Calculated properties

EAM (force field) run on CoAgCu [P3m1, no. 156], (0001) plane strained biaxially by -4.5% finished: strain-induced change in total energy = 46.15 meV atom⁻¹, mean in-plane stress σ_∥ (positive = tensile) = -13.34 GPa
PET-OMat-S (machine-learned potential) run on CeYCo6B4 [P6/mmm, no. 191], (0001) plane strained biaxially by +1.5% finished: strain-induced change in total energy = 4.122 meV atom⁻¹, mean in-plane stress σ_∥ (positive = tensile) = 3.907 GPa